Calculated properties

amorphous Al2O3 with 7.2 F per nm², surface Al atom (bonded to F and 4 O, and to O of the adsorbate; 1.7 Å below the adsorbate-free surface's top heavy atom) beside intact adsorbed EtOH, coverage 0.90 per nm² by r2SCAN ΔSCF on r2SCAN+rVV10 geometries (remark: its lab check passed, but had no case like this; one small patch, and a learned potential made the glass; the surface is metastable, as it has a lower form) -> ΔBE(Al 2p3/2) vs. the substrate peak 0.71 eV, initial-state component of the Al 2p3/2 binding energy shift with respect to the substrate line 0.53 eV, final-state relaxation term in BE(Al 2p3/2) − BE(substrate Al 2p3/2) 0.18 eV
pristine RuAl(110), surface Al atom (bonded to 6 Ru and 3 Al, and to In of the adsorbate; level with the adsorbate-free surface's top heavy atom; one of 2 alike) beside reacted InMe3 (split into CH3In (on Al and Ru) and 2 × CH3 (on Al and Ru)), coverage 1.00 per nm² by r2SCAN ΔSCF on r2SCAN+rVV10 geometries (remark: its lab check passed, but had no case like this; other products may be lower) -> ΔBE(Al 2p3/2) vs. the substrate peak 0.26 eV, initial-state component of the Al 2p3/2 binding energy shift with respect to the substrate line 0.44 eV, final-state relaxation term in BE(Al 2p3/2) − BE(substrate Al 2p3/2) -0.18 eV
pristine NiAl(110), surface Al atom (bonded to 6 Ni and 2 Al, and to F of the adsorbate; 0.2 Å above the adsorbate-free surface's top heavy atom) beside reacted CF3 (split into CF2 (on Ni) and F (on Al)), coverage 1.08 per nm² by RPBE ΔSCF on r2SCAN+rVV10 geometries (remark: its lab check passed, but had no case like this; other products may be lower) -> ΔBE(Al 2p3/2) vs. the substrate peak 0.36 eV
(101) surface of α-cristobalite SiO₂ with a single-silanol density of 4.9 nm⁻², Al atom (in AlCl2; bonded to 2 Cl, and to 2 O of the surface) of the adsorbed product of the step O-H* + AlCl3 → O-AlCl2* + HCl, coverage 0.61 per nm² by HSE06 ΔSCF on r2SCAN+rVV10 geometries (remark: not checked against measurements; the product may have lower forms) -> XPS chemical shift of Al 2p3/2 vs. Al bonded to 3 Cl in AlCl₃(g) -1.64 eV
(10-10)-oriented AlN whose outermost Al atoms each carry one NH₂ and whose outermost N atoms each carry one H, Al atom (in C2H7AlN; bonded to N and C, and to 2 N of the surface) of the adsorbed product of the step N-AlEt2* + NH3 → N-AlEt(NH2)* + C2H6 (earlier: AlEt3 monomer binds at N-H and loses Et as C2H6), coverage 1.08 per nm² by r2SCAN ΔSCF on r2SCAN+rVV10 geometries (remark: its lab check passed, but had no case like this; the product may have lower forms) -> ΔBE(Al 2p3/2) vs. the substrate peak -0.20 eV, initial-state component of the Al 2p3/2 binding energy shift with respect to the substrate line -0.56 eV, final-state relaxation term in BE(Al 2p3/2) − BE(substrate Al 2p3/2) 0.36 eV
pristine Mo(110), Al atom (in CH3Al; bonded to C, and to 4 Mo of the surface) of the adsorbed product of the step AlMe2* → AlMe* + Me* (earlier: AlMe3 monomer dissociates at its bond to Me), coverage 0.89 per nm² by r2SCAN ΔSCF on r2SCAN+rVV10 geometries (remark: not checked against measurements; the product may have lower forms) -> core-level Al 2p3/2 binding-energy shift (relative to Al bonded to 3 C in gaseous AlMe3, after adding the adsorbate-free surface's work function) -2.79 eV, initial-state part of the Al 2p3/2 shift (relative to Al bonded to 3 C in gaseous AlMe3, after adding the adsorbate-free surface's work function) 0.88 eV, final-state (screening) part of the Al 2p3/2 shift (relative to Al bonded to 3 C in gaseous AlMe3, after adding the adsorbate-free surface's work function) -3.67 eV
clean (001) face of TiSi₂ in the C54 structure, Al atom (bonded to 3 Cl, and to 2 Si and 2 Ti of the surface) of intact adsorbed AlCl3, coverage 0.64 per nm² by RPBE ΔSCF on r2SCAN+rVV10 geometries (remark: not checked against measurements; the thin slab distorts; the surface is metastable, as it has a lower form; at best metastable, as a reacted form is lower; a bond of the surface opens) -> aluminum 2p3/2 core-electron binding energy shift (ΔCEBE) from Al bonded to 3 Cl in gaseous AlCl₃, after addition of the work function of the surface without adsorbate -4.45 eV
Si(100)-(2×1), with one Cl on each dimer atom, Al atom (in C4H10AlO; bonded to O and C, and to Cl of the surface) of reacted AlMe2(OiPr) (split into C4H10AlClO (with Cl from the slab, with no bond to the surface) and CH3 (on Si)), coverage 0.85 per nm² by PBEsol ΔSCF on r2SCAN+rVV10 geometries (remark: not checked against measurements; other products may be lower) -> Al 2p3/2 core-electron binding energy shift (ΔCEBE) from Al attached to O and 2 C in gaseous (CH3)2AlOCH(CH3)2 0.03 eV